Simulation summary

Crystal; Symmetry; Theory; Volume per atom [Å3/atom]
YIn3Cl6; P21/c; r²SCAN+rVV10; 29.1